Computed values

KScSe₂ (112̄0) surface in R3̄m, thickness t = 3.9 Å
functional: HSE06
theoretical Eg: 3.37 eV

CsH₂N in P2₁/m
functional: SCAN
theoretical Eg: 2.35 eV

GeIn₂STe₂ (100) surface in I4mm, thickness t = 8.4 Å
functional: HSE06
theoretical Eg: 0.33 eV

ordered CoGa₀.₇₅Al₀.₂₅ (110) surface in P4/mmm, thickness t = 4.0 Å
functional: HSE06
theoretical Eg: 0.00 eV

Be2HgZnSe4 in Cm, (010) surface, 9.7 Å film
functional: HISS+SOC
theoretical Eg: 2.91 eV

Ge₂Ni₂Sc (100) surface in I4/mmm, thickness t = 7.7 Å
functional: HSE06
theoretical Eg: 0.00 eV

Ga6As4PSb in P1
functional: SOGGA
remark: doubtful: the gap is so narrow that the bands may be crossed or inverted
theoretical Eg: 0.07 eV

Al₃Co₂Zn in P4/mmm
functional: N12
theoretical Eg: 0.00 eV

ordered Al₀.₅In₀.₅ in Pmma
functional: vdW-DF3-opt1
theoretical Eg: 0.00 eV

Al₂LaNiRh in P4/nmm
functional: BEEF-vdW
theoretical Eg: 0.00 eV

Ag₄Zn₅ (100) surface in I4/mmm, thickness t = 16.5 Å
functional: OFR2
theoretical Eg: 0.00 eV

MgZn2SSe2 in P3m1
functional: HSE06
theoretical Eg: 2.58 eV